Computed values

Q: What does r2SCAN + SOC give for garnet-type Cr2Mn3Ge3O12?
A: The orbital moments (spins along a, Cr) is -0.026 μB.

Q: What does r2SCAN+U give for ZnMnSnO4 (space group Imma)?
A: The quadrupole coupling size (Mn) is 26.2 MHz, the highest NQR line (Mn) is 7.70 MHz, the field gradient Vzz (Sn) is -9.71 ×10²¹ V/m² and the field gradient's asymmetry (Sn) is 0.66.

Task: estimate the r2SCAN shifted to the HSE06 gap result for Li2CaNbF8 (space group I-4).
Answer: refractive index at 589 nm (across c) 1.53 and refractive index at 589 nm (along c) 1.55

Task: estimate the DFT-r2SCAN result for PtMg3N (space group Pm-3m).
Answer: states at the Fermi level per eV per atom of its element (Pt 5d) 0.11 and states at the Fermi level per eV per atom of its element (N 2p) 0.31

Task: estimate the DFT-r2SCAN result for ScTiW2C3 (space group Cm).
Answer: plasma frequency 4.13 eV, rms Fermi velocity 4.55 ×10⁵ m/s, resistivity times mean free path 14.1 ×10⁻¹⁶ Ω m², lowest plasma frequency 3.14 eV, highest plasma frequency 4.57 eV and resistivity times mean free path along best axis 11.4 ×10⁻¹⁶ Ω m²

Task: estimate the DFT-r2SCAN result for Al3MnY2 (space group P6_3/mmc).
Answer: nearest neighbours (Mn–Al) 2.75 Å and nearest neighbours (Y–Al) 3.19 Å

Q: What does DFT-r2SCAN give for Y4Ge2SeS (space group P2/m)?
A: The band centre from the Fermi level (filled shells, Se 4p) is -4.15 eV, the electrons per atom (filled shells, S 3p) is 4.8 and the band centre from the Fermi level (filled shells, S 3p) is -4.27 eV.

Q: What does r2SCAN+rVV10 give for C10H15N5O2 (space group P-1)?
A: The energy of formation is -0.16 eV per atom.